DFT (r2SCAN) run on orthorhombic CrNiO4(011) surface [Cmcm, No. 63] finished: ionisation energy = 7.35 eV